{"formula": "amorphous indium gallium zinc oxide with an atomic ratio of In:Ga:Zn = 2:1:1", "case": "O atom (bonded to 2 Ga and 1 Zn; 3.11 Å from the defect) at an O vacancy (charge +2; the missing O was bonded to 2 In and 1 Ga; nearest metals In at 2.2 Å, Ga at 2.9 Å, Zn at 3.2 Å, In at 3.4 Å and Ga at 3.8 Å)", "xc": "r2SCAN", "remark": "not checked against measurements; a learned potential made the glass; without the cell's charged background, about 0.2 eV higher per unit of positive charge; with the core hole its sign may differ", "O 1s XPS binding energy shift (initial-state approximation) referenced to the mean of all O sites in the defect-free film [eV]": 0.69, "O 1s BE shift (initial state only, same atom, defective minus pristine) [eV]": 0.33}
{"formula": "a-GaZnO (Ga:Zn = 5:1)", "case": "O atom (bonded to 3 Ga; 2.95 Å from the defect) at interstitial H (charge -1; as a hydroxyl; nearest metals Ga at 2.5 Å, Ga at 2.6 Å, Ga at 2.6 Å, Ga at 2.7 Å and Ga at 2.8 Å)", "xc": "r2SCAN", "remark": "not checked against measurements; a learned potential made the glass; metals trap two of the electrons, and in HSE06 such forms are almost never as stable as charge +1; without the cell's charged background, about 0.2 eV higher per unit of positive charge; with the core hole its sign may differ", "O 1s XPS binding energy shift (initial-state approximation) referenced to the mean of all O sites in the defect-free film [eV]": 0.70, "O 1s BE shift (initial state only, same atom, defective minus pristine) [eV]": 0.57}
{"formula": "gas-phase reaction TeCl(OiPr) → TeCl + OiPr", "xc": "PBE0-D3(BJ)", "remark": "not checked against measurements; spin-orbit coupling is treated only roughly", "enthalpy of bond dissociation at 298 K [kJ/mol]": 215.1, "reaction entropy ΔSr (298 K, 1 bar) [J/(mol K)]": 160}
{"formula": "wurtzite GaN with Lu on 8.33% of the cation sites", "case": "stress-free, one quasi-random Ga44Lu4N48 cell, single domain", "xc": "r2SCAN", "remark": "the same calculation in r2SCAN+rVV10 missed its lab check", "d33 piezoelectric coefficient [pm/V]": 4.0, "d31 piezoelectric coefficient [pm/V]": -1.9, "d15 piezoelectric coefficient [pm/V]": -3.1, "piezoelectric strain coefficient d33,f of a laterally clamped film, along c [pm/V]": 2.85}
{"formula": "beta-trisilicon tetranitride", "case": "Si self-interstitial (Siᵢ), charge -1, spin 1/2, about Cs symmetry, nucleus: Si with 4 N at 1.72 to 1.80 Å, 2.84 Å from the atom with the most spin, mean of 2 alike", "xc": "HSE06", "remark": "the isotropic part lacks core polarization", "isotropic part of the ²⁹Si hyperfine tensor [MHz]": -6.65, "axial spin-dipolar term b of the ²⁹Si A-tensor (A∥ = a_iso + 2b) [MHz]": -0.43}
{"formula": "HfO₂ in the monoclinic P21/c structure, cation sublattice 6.25% occupied by W and 3.12% vacant to compensate the dopant charge", "case": "no applied stress, one SQS realization with cell contents Hf₂₉W₂O₆₄", "xc": "HSE06 on r²SCAN+rVV10 geometries", "remark": "not checked against measurements", "energy relative to the polar orthorhombic Pca2_1 phase [meV per formula unit]": -69.8}
{"formula": "Si–Ag pair (neutral atoms, isolated)", "case": "lowest state found, positive when the dipole vector (− to +) points toward Ag", "xc": "scalar-relativistic r²SCAN", "electric dipole moment at an internuclear distance of 0.2 Å [D]": -0.18, "electric dipole moment at an internuclear distance of 0.25 Å [D]": -1.25, "electric dipole moment at an internuclear distance of 0.3 Å [D]": -0.88, "electric dipole moment at an internuclear distance of 0.35 Å [D]": 0.13, "electric dipole moment at an internuclear distance of 0.4 Å [D]": 0.04, "electric dipole moment at an internuclear distance of 0.45 Å [D]": 0.34}
{"formula": "gas-phase dissociative ionization e⁻ + MoCl3(PMe3)2 → MoCl3(PMe3)⁺ + PMe3 + 2 e⁻", "xc": "B2GP-PLYP-D3(BJ)//ωB97X-D3(BJ)", "remark": "not checked against measurements", "thermodynamic threshold energy at 0 K [eV]": 8.06}
{"formula": "aqueous conversion of [Al(C6H6O7)(H2O)3]⁺ (octahedral, singlet, ligand bound by 1 alcohol OH and 2 carboxyl O, protonated at carboxyl O and coordinated alcohol O) to [Al(C6H7O7)(OH)(H2O)4]⁺ (octahedral, singlet, ligand bound by 1 carboxyl O, protonated at alcohol O and carboxyl O ×2)", "case": "balanced by liquid water; ligand, in any protonation state: citrate", "xc": "ωB97M-V/SMD//B3LYP-D4 with 12 explicit outer waters and a learned potential's vibrations", "remark": "not checked against measurements; unsure by about 10 kJ/mol", "change in standard Gibbs free energy at 25 °C [kJ/mol]": 39.0}
{"formula": "a-InZnO (In:Zn = 5:1)", "case": "In atom (bonded to 4 O; 3.71 Å from the defect) at an O vacancy holding one H (charge +1; as H on metal; the missing O was bonded to 3 In; nearest metals In at 2.1 Å, In at 2.3 Å, In at 2.5 Å, In at 3.1 Å and In at 3.2 Å)", "xc": "LAK on r²SCAN geometries", "remark": "such values missed their lab check, which had only other elements; a learned potential made the glass", "nuclear quadrupole interaction constant C_Q(¹¹⁵In) [MHz]": -142}
{"formula": "otherwise H-terminated Si(001)-(2×1) with rebonded SB steps", "case": "reaction BH3(g) → BH2* + H* (dissociative adsorption) at the two atoms of the upper terrace's last dimer (bare Si and bare Si), surface cell area 4.73 nm²", "xc": "r²SCAN+rVV10", "remark": "this method missed its lab check on barriers", "Ea from the adsorbed state [eV]": 0.08, "transition state energy with respect to the isolated reactants [eV]": -2.16, "activation energy for the back reaction [eV]": 0.03}
{"formula": "NbIrSi", "sg": "#62", "case": "DFT-r2SCAN optimised structure, b0 < a0 < c0", "xc": "LAK + Boltzmann transport with a constant mean free path", "remark": "the same calculation in r2SCAN missed its lab check; a component's sign depends on the scattering that is assumed", "295 K ordinary Hall coeff. (low field, B along a, − for electrons, + for holes) [×10⁻¹⁰ m³/C]": 0.468, "ordinary RH at 295 K (H ∥ b, low-field limit, negative if electron-like) [×10⁻¹⁰ m³/C]": -0.495, "ordinary part of the weak-field Hall coefficient at 295 K for H//c (RH < 0 if electron-like) [×10⁻¹⁰ m³/C]": -11.2, "295 K ordinary Hall coeff. (low field, avg. over directions, − for electrons, + for holes) [×10⁻¹⁰ m³/C]": -3.74}
{"formula": "zinc monoxide", "case": "Zn vacancy defect (Vac_Zn), charge -1, spin 1/2, about Cs symmetry, nucleus: O with 3 Zn at 2.00 to 2.01 Å, with the most spin", "xc": "r²SCAN on HSE06 geometries", "remark": "in a test radical the isotropic part was over 25% off the all-electron value", "Fermi contact hyperfine coupling a_iso of ¹⁷O [MHz]": -63.9, "anisotropic ¹⁷O hyperfine coupling constant b (A∥ = a + 2b) [MHz]": -76.9}
{"formula": "gas-phase dissociative electron attachment e⁻ + Zr(iPr)(OMe)3 → Zr(OMe)3 + iPr⁻", "xc": "B2GP-PLYP-D3(BJ)//ωB97X-D3(BJ)", "remark": "not checked against measurements", "thermodynamic threshold energy at 0 K [eV]": 3.03}
{"formula": "hydrogen-covered (0001) face of 4H-SiC with bilayer-height steps", "case": "band of the bend of SiH bonded to three C (2 modes per cell) at the reacting site before the step H* + H* → H2(g) (at an atom of a step's edge and the lower terrace's nearest (C-H and Si-H); with very narrow terraces), 2.6 nm² supercell", "xc": "r²SCAN+rVV10", "remark": "less sure, as it couples to atoms that were held", "ω_harm (lowest mode of the band) [cm^-1]": 807, "highest harmonic frequency in the band [cm^-1]": 813}
{"formula": "dried amorphous SiO₂ substrate with exposed, strained silicon sites and 1.4 × 10¹⁴ free OH groups per cm²", "case": "O atom (in C3H9HfO3; bonded to C and Hf, and to Si of the surface) of reacted Hf(OMe)4 (split into C3H9HfO3 (on O and Si) and CH3O (on Si)), surface concentration Γ = 0.69 nm⁻²", "xc": "HSE06 ΔSCF on r²SCAN+rVV10 geometries", "remark": "not checked against measurements; one small patch, and a learned potential made the glass; the surface is metastable, as it has a lower form; other products may be lower", "O 1s BE shift (ref. O bound to C and Hf in Hf(OMe)4 vapor) [eV]": 2.24}
{"formula": "polar orthorhombic (Pca21) ZrO2 with Sc on 6.25% of the cation sites and Ta on 6.25% of the cation sites", "case": "stress-free, one quasi-random Zr28Sc2Ta2O64 cell, uniform polarization reversal through the tetragonal structure", "xc": "HSE06 on r²SCAN+rVV10 geometries", "remark": "not checked against measurements", "ferroelectric switching energy barrier [meV per formula unit]": 44.6}
{"formula": "a-InGaZnO₄ at a low density of 5.53 g/cm³", "case": "O atom (bonded to 4 In at 2.16 to 2.41 Å), sample 2, generated by quenching, no defect introduced", "xc": "r2SCAN", "remark": "such values missed their lab check; a learned potential made the glass", "¹⁷O quadrupolar coupling constant C_Q [MHz]": -1.76, "quadrupolar asymmetry": 0.22}
{"formula": "amorphous indium gallium zinc oxide with an atomic ratio of In:Ga:Zn = 3:1:2", "case": "O atom (bonded to 3 In; 2.94 Å from the defect) at interstitial H (charge +1; as a hydroxyl; nearest metals In at 2.6 Å, In at 2.7 Å, Ga at 2.9 Å, In at 3.0 Å and Ga at 3.1 Å)", "xc": "LAK on r²SCAN geometries", "remark": "such values missed their lab check; a learned potential made the glass", "¹⁷O quadrupolar coupling constant C_Q [MHz]": 4.15}
{"formula": "Pd–La pair (neutral atoms, isolated)", "case": "lowest electronic state found, head-on collision, vs. center-of-mass energy", "xc": "scalar-relativistic r²SCAN", "remark": "not checked against measurements; r2SCAN's free La atom has a configuration that isn't the lowest in CCSD(T)", "r_min(E = 1 eV) [Å]": 1.806, "r_min(E = 3 eV) [Å]": 1.744, "r_min(E = 10 eV) [Å]": 1.614, "r_min(E = 30 eV) [Å]": 1.431, "r_min(E = 100 eV) [Å]": 1.194}
{"formula": "P impurity at the hcp Ru (101̄1)[12̄10] symmetric tilt GB", "case": "substitutional (Ru replaced), solute loading 1.52 atoms per nm²", "xc": "r²SCAN + Landauer transport", "remark": "this method missed its lab check on pure metals' clean boundaries; may not be converged", "excess specific resistance relative to the clean boundary [fΩ m²]": 0.177, "RA product [fΩ m²]": 0.461, "average reflection probability R [%]": 42.8, "areal Landauer conductance [×10¹⁵ S/m²]": 0.9288}
{"formula": "Be-alloyed rock-salt MgO containing 3 Be in place of Mg per 16 formula units", "case": "space group Cm, lowest-energy configuration sampled, fully relaxed at zero pressure", "xc": "r²SCAN+rVV10", "remark": "not checked against measurements", "average Mg–ligand bond length [Å]": 2.085, "d_min of Mg bonds [Å]": 2.004, "Mg-site ECoN": 5.9, "largest Mg displacement magnitude u_max from ideal positions [Å]": 0.16, "average Be–ligand bond length [Å]": 1.592, "d_min of Be bonds [Å]": 1.573}
{"formula": "interstitial proton attached to O at the 180° domain wall lying in the (110) plane of the polar o-phase (Pca2₁) of HfO₂", "case": "with the tetragonal pattern reversed and the polar layers in register, charge +1, defect at (0.25, 0.75, 0.25) of the non-polar parent's cell, 3-fold O site, one defect per 73 Å² of wall, wall moving with oxygen crossing the cation plane", "xc": "LDA on r²SCAN+rVV10 geometries", "remark": "not checked against measurements; depends on the cell's width", "pristine-wall migration barrier for the same area of wall [eV]": 0.271}
{"formula": "the aqueous cleavage of the Si-N bond of Si(NHSiH3)3-NH2 (a cluster model of silicon nitride) by HF", "case": "3 further explicit waters, etchant at 1 mol/L, associative path", "xc": "PBE0-D3(BJ)/SMD//B3LYP-D4", "remark": "this method missed its lab check; the change with temperature is unreliable; ωB97M-V's Si-N barriers are far below those from measured etch rates", "base-10 logarithm of the per-bond Eyring rate in s⁻¹ at 80 °C and an etchant concentration of 1 mol L⁻¹": 8.0}